Calculated properties

- amorphous HfO2 with a surface OH density of 6.7 nm⁻², surface Hf atom (bonded to 6 O, and to O of the adsorbate; 3.0 Å below the adsorbate-free surface's top heavy atom) beside the adsorbed product of the step O-H* + MoO2Cl2 → O-MoO2Cl* + HCl, coverage 0.84 per nm²: r2SCAN ΔSCF on r2SCAN+rVV10 geometries (remark: its lab check passed, but had no case like this; one small patch, and a learned potential made the glass; the product may have lower forms; less sure for a transition metal in a compound) binding energy offset of the hafnium 4f7/2 photoemission peak from the substrate's own peak 0.49 eV, initial-state term of ΔEB(Hf 4f7/2) relative to the substrate line 0.43 eV, final-state term of ΔEB(Hf 4f7/2) relative to the substrate peak 0.06 eV